PBE0 gives Si on the In site (site 4 of 8) in ordered InTe0.375Se0.375S0.25 (#156) (12.5% Si) (remark: doubtful: the step to a band edge, which was taken from another method's bands, may not hold here) a calculated ε(lowest unoccupied) − ε(highest occupied) of 0.000 eV. r²SCAN predicts that a neutral H interstitial in β′-MoO3 (P21/c) (32-atom cell) has a calculated ε(lowest unoccupied) − ε(highest occupied) of 0.000 eV. RPBE gives P substituting for Si (site 3 of 5) in Ge3Si5 (R3m) (1 in 20) a calculated ε(lowest unoccupied) − ε(highest occupied) of 0.000 eV. HSEsol predicts that In3GaN3As (P3m1) has a calculated ε(lowest unoccupied) − ε(highest occupied) of 0.000 eV. r²SCAN gives neutral Pb on the Se site in ordered PbS0.5Se0.5 (#166) (52-atom cell) (remark: doubtful: the moment doesn't fit the electron count, so bands are partly filled on this k-mesh) a calculated ε(lowest unoccupied) − ε(highest occupied) of 0.000 eV. LDA gives Bi on the Se site in Pb3S2Se (#139) (1 in 5) a calculated ε(lowest unoccupied) − ε(highest occupied) of 0.000 eV. PBEsol gives a neutral Pd-site vacancy (site 1 of 3) in tetragonal PdS (32-atom cell) a calculated ε(lowest unoccupied) − ε(highest occupied) of 0.000 eV. HSE06@PBE predicts that a neutral native H interstitial in δ-HAlO2 (#31) (32-atom cell) has a calculated ε(lowest unoccupied) − ε(highest occupied) of 3.329 eV, a total spin magnetic moment of the cell of 1 μ_B and a largest local spin magnetic moment μ_spin of 0.254 μ_B. PBE predicts that ordered Sn0.25Si0.25Ge0.5 (#6) has a calculated ε(lowest unoccupied) − ε(highest occupied) of 0.000 eV. PBEsol predicts that Cd substituting for In (site 2 of 3) in InGaAs2 (P1) (1 in 6) has a calculated ε(lowest unoccupied) − ε(highest occupied) of 0.000 eV. LDA gives a neutral Hf-site vacancy in ordered Hf0.5Zr0.5S0.5Se1.5 (#156) (24-atom cell) a calculated ε(lowest unoccupied) − ε(highest occupied) of 0.000 eV. LDA gives Pb on the Ga site in TlGaSSe (#187) (5.56% Pb) a calculated ε(lowest unoccupied) − ε(highest occupied) of 0.000 eV.